{"formula": "an extra Cd atom in amorphous SiO2", "case": "charge 0, mean over cells' lowest sites", "xc": "r²SCAN", "remark": "not checked against measurements; a learned potential made the glass", "incorporation energy with respect to bulk Cd [eV]": 0.97, "E_sol (ref. free Cd atom) [eV]": -0.10}
{"formula": "Cu interstitial in carbon-doped oxide (SiCOH) with CH3:Si = 2:3", "case": "q = +1, midgap Fermi level, mean over the most stable site in each supercell", "xc": "r²SCAN", "remark": "not checked against measurements; the glass is a bond-switching model", "incorporation energy with respect to bulk Cu [eV]": 2.23, "E_sol (ref. free Cu atom) [eV]": -1.67}